Within r2SCAN, MoW<sub>2</sub> [Fmmm, #69] is found to have a V/N of 15.8 Å3/atom.